{"compound": "CoFe", "space_group": "Cmme, #67", "system": "+3.38% [010]/[100] shear strain", "method": "PBEsol", "average nearest-neighbor distance ⟨dNN⟩ [Å]": 2.379, "minimum distance from Fe to its nearest neighbors [Å]": 2.379, "longest center-to-vertex distance in the Fe coordination polyhedron [Å]": 2.455}
{"compound": "PdSc₃", "space_group": "Cmcm, #63", "system": "cell parameters taken from Sc₃Ni", "method": "r²SCAN", "average nearest-neighbor distance ⟨dNN⟩ [Å]": 2.709, "mean distance d_avg of the 6 nearest atoms from the Pd site [Å]": 2.711}
{"compound": "Cu₃Pt₃Rh₂", "space_group": "C222, #21", "system": "cell parameters taken from Rh₂Ir₃Pt₃", "method": "r²SCAN", "average nearest-neighbor distance ⟨dNN⟩ [Å]": 2.707, "mean distance d_avg of the 12 nearest atoms from the Cu site [Å]": 2.732}
{"compound": "As₃Ga₄N", "space_group": "Cm, #8", "system": "+2.25% [010]/[100] shear strain", "method": "r²SCAN", "average nearest-neighbor distance ⟨dNN⟩ [Å]": 2.205, "minimum distance from N to its nearest neighbors [Å]": 1.969, "longest center-to-vertex distance in the N coordination polyhedron [Å]": 2.196}
{"compound": "MgO₆SrTaY", "space_group": "F4̄3m, #216", "system": "cell parameters taken from BaMgYTaO₆", "method": "HSE06", "average nearest-neighbor distance ⟨dNN⟩ [Å]": 2.141, "mean distance d_avg of the 12 nearest atoms from the Sr site [Å]": 2.816}
{"compound": "Sn3Ge2Si7", "space_group": "P3m1", "system": "+2% biaxial strain in the (11-20) plane, other dimensions held", "method": "r²SCAN", "average nearest-neighbor distance ⟨dNN⟩ [Å]": 2.463, "minimum distance from Si to its nearest neighbors [Å]": 2.374, "longest center-to-vertex distance in the Si coordination polyhedron [Å]": 2.650}
{"compound": "Ir₃Te₄", "space_group": "R3̄m, #166", "system": "ε_biax = +1.6% in the (112̄0) plane, all other strains zero", "method": "r²SCAN", "average nearest-neighbor distance ⟨dNN⟩ [Å]": 2.640, "minimum distance from Te to its nearest neighbors [Å]": 2.673, "longest center-to-vertex distance in the Te coordination polyhedron [Å]": 2.715}
{"compound": "As₄BaFe₂O₁₄", "space_group": "C2/c, #15", "system": "cell parameters taken from BaFe₂P₄O₁₄", "method": "PBEsol", "average nearest-neighbor distance ⟨dNN⟩ [Å]": 1.758, "mean distance d_avg of the 4 nearest atoms from the As site [Å]": 1.699}
{"compound": "rutile VO2", "space_group": "P42/mnm", "system": "+1.2% shear strain between [110] and [001]", "method": "r²SCAN", "average nearest-neighbor distance ⟨dNN⟩ [Å]": 1.910, "minimum distance from V to its nearest neighbors [Å]": 1.906, "longest center-to-vertex distance in the V coordination polyhedron [Å]": 1.929}
{"compound": "FeRu₆W", "space_group": "P4/mmm, #123", "system": "+2.25% [001]/[110] shear strain", "method": "PBEsol", "remark": "not the ground state", "average nearest-neighbor distance ⟨dNN⟩ [Å]": 2.604, "minimum distance from Ru to its nearest neighbors [Å]": 2.577, "longest center-to-vertex distance in the Ru coordination polyhedron [Å]": 2.756}
{"compound": "Al2SSe2", "space_group": "I41md", "system": "-3.6% uniaxial strain along [110], other dimensions held", "method": "HSE06", "average nearest-neighbor distance ⟨dNN⟩ [Å]": 2.278, "minimum distance from S to its nearest neighbors [Å]": 2.193, "longest center-to-vertex distance in the S coordination polyhedron [Å]": 2.193}
{"compound": "beta-ditantalum nitride", "system": "ε = +2.4% along [11̄00], all other strain components zero", "method": "r²SCAN", "average nearest-neighbor distance ⟨dNN⟩ [Å]": 2.152, "minimum distance from Ta to its nearest neighbors [Å]": 2.139, "longest center-to-vertex distance in the Ta coordination polyhedron [Å]": 2.193}
{"compound": "C₄VW₂Zr", "space_group": "C2/m, #12", "method": "r²SCAN", "remark": "doubtful: the cells may differ in a second way, such as a distortion that only some of them made, so their differences needn't come from the stated change", "average nearest-neighbor distance ⟨dNN⟩ [Å]": 2.134, "lattice constant a [Å]": 10.30, "length of lattice vector b [Å]": 3.090, "lattice parameter c [Å]": 5.453, "conventional-cell β [°]": 99.19, "mean distance d_avg of the 6 nearest atoms from the V site [Å]": 2.169}
{"compound": "NaInSbH", "space_group": "P63mc", "system": "on the lattice of NaInAsH", "method": "HSE06", "average nearest-neighbor distance ⟨dNN⟩ [Å]": 2.200, "mean distance d_avg of the 3 nearest atoms from the Sb site [Å]": 2.722}
{"compound": "AgNi₇", "space_group": "Fm3̄m, #225", "system": "cell parameters taken from Cu₇Ag", "method": "r²SCAN", "average nearest-neighbor distance ⟨dNN⟩ [Å]": 2.587, "mean distance d_avg of the 12 nearest atoms from the Ni site [Å]": 2.587}
{"compound": "Nb4Mn4Ni4Tl3Ga", "space_group": "P-43m", "system": "on the lattice of Nb4Mn4Ni4Al3Ga", "method": "PBEsol", "average nearest-neighbor distance ⟨dNN⟩ [Å]": 2.514, "mean distance d_avg of the 8 nearest atoms from the Tl site [Å]": 2.597}
{"compound": "Co₂VY₂", "space_group": "Immm, #71", "system": "cell parameters taken from Y₂TaCo₂", "method": "r²SCAN", "average nearest-neighbor distance ⟨dNN⟩ [Å]": 2.593, "mean distance d_avg of the 4 nearest atoms from the V site [Å]": 2.336}
{"compound": "Co₂Fe₄NiPd", "space_group": "P4mm, #99", "system": "ε = +2% along [110], all other strain components zero", "method": "PBEsol", "average nearest-neighbor distance ⟨dNN⟩ [Å]": 2.454, "minimum distance from Co to its nearest neighbors [Å]": 2.384, "longest center-to-vertex distance in the Co coordination polyhedron [Å]": 2.927}
{"compound": "AlCa₂Zn₇", "space_group": "P4̄m2, #115", "system": "cell parameters taken from Sr₂Zn₇Al", "method": "PBEsol", "average nearest-neighbor distance ⟨dNN⟩ [Å]": 2.679, "mean distance d_avg of the 16 nearest atoms from the Ca site [Å]": 3.349}
{"compound": "Co₄Fe₃Ni₅", "space_group": "Pmm2, #25", "system": "ε_biax = +1.5% in the (001) plane, all other strains zero", "method": "PBEsol", "average nearest-neighbor distance ⟨dNN⟩ [Å]": 2.469, "minimum distance from Fe to its nearest neighbors [Å]": 2.459, "longest center-to-vertex distance in the Fe coordination polyhedron [Å]": 2.505}
{"compound": "CCdTi₂", "space_group": "R3̄m, #166", "system": "cell parameters taken from MgTi₂C", "method": "r²SCAN", "average nearest-neighbor distance ⟨dNN⟩ [Å]": 2.360, "mean distance d_avg of the 12 nearest atoms from the Cd site [Å]": 3.111}
{"compound": "Sc6BC", "space_group": "P2/m", "system": "+1.6% biaxial strain in the (001) plane, other dimensions held", "method": "r²SCAN", "average nearest-neighbor distance ⟨dNN⟩ [Å]": 2.560, "minimum distance from B to its nearest neighbors [Å]": 2.415, "longest center-to-vertex distance in the B coordination polyhedron [Å]": 2.423}
{"compound": "Al₄As₃GaN₂", "space_group": "I4̄m2, #119", "system": "cell parameters taken from InAl₄N₂As₃", "method": "r²SCAN", "average nearest-neighbor distance ⟨dNN⟩ [Å]": 2.200, "mean distance d_avg of the 4 nearest atoms from the Ga site [Å]": 2.403}
{"compound": "CuF₅Zn", "space_group": "C2/m, #12", "system": "cell parameters taken from CuHgF₅", "method": "PBEsol", "average nearest-neighbor distance ⟨dNN⟩ [Å]": 1.907, "mean distance d_avg of the 6 nearest atoms from the Zn site [Å]": 2.172}
{"compound": "ScAg3As2O8", "space_group": "C2/m", "system": "+2.4% biaxial strain in the (100) plane, other dimensions held", "method": "HSE06", "average nearest-neighbor distance ⟨dNN⟩ [Å]": 1.853, "minimum distance from Sc to its nearest neighbors [Å]": 2.085, "longest center-to-vertex distance in the Sc coordination polyhedron [Å]": 2.169}
{"compound": "cubic potassium hexafluoroaluminate", "system": "ε_biax = +2% in the (001) plane, all other strains zero", "method": "HSE06", "average nearest-neighbor distance ⟨dNN⟩ [Å]": 2.145, "minimum distance from F to its nearest neighbors [Å]": 1.810, "longest center-to-vertex distance in the F coordination polyhedron [Å]": 1.828}
{"compound": "Al₆Cu₄IrNi", "space_group": "P4mm, #99", "system": "cell parameters taken from Ru₄IrNiAl₆", "method": "r²SCAN", "average nearest-neighbor distance ⟨dNN⟩ [Å]": 2.556, "mean radius of the first coordination shell around the copper site [Å]": 2.682}
{"compound": "BiSb3SeTe5", "system": "sheet, +4% uniaxial strain in its plane, at right angles to a shortest lattice vector, other dimensions held", "method": "r²SCAN", "average nearest-neighbor distance ⟨dNN⟩ [Å]": 2.917, "height difference Δz between the highest and lowest atoms [Å]": 7.416, "minimum distance from Te to its nearest neighbors [Å]": 2.906, "longest center-to-vertex distance in the Te coordination polyhedron [Å]": 3.474}
{"compound": "Al₃Ni₄", "space_group": "I4/mmm, #139", "system": "cell parameters taken from Ti₃Ni₄", "method": "r²SCAN", "average nearest-neighbor distance ⟨dNN⟩ [Å]": 2.480, "mean radius of the first coordination shell around the aluminum site [Å]": 2.727}
{"compound": "rock-salt quicklime", "space_group": "Fm3̄m, #225", "system": "ε = +2.4% along [110], all other strain components zero", "method": "HSE06", "average nearest-neighbor distance ⟨dNN⟩ [Å]": 2.399, "minimum distance from Ca to its nearest neighbors [Å]": 2.399, "longest center-to-vertex distance in the Ca coordination polyhedron [Å]": 2.428}
{"compound": "pyrochlore calcium pyrotantalate", "system": "ε = +1.6% along [111], all other strain components zero", "method": "HSE06", "average nearest-neighbor distance ⟨dNN⟩ [Å]": 2.057, "minimum distance from Ta to its nearest neighbors [Å]": 1.971, "longest center-to-vertex distance in the Ta coordination polyhedron [Å]": 1.991}
{"compound": "BaCa3Rh6Cu2", "space_group": "R3m", "system": "on the lattice of BaCa3Pt6Cu2", "method": "r²SCAN", "average nearest-neighbor distance ⟨dNN⟩ [Å]": 2.776, "mean distance d_avg of the 12 nearest atoms from the Rh site [Å]": 2.945}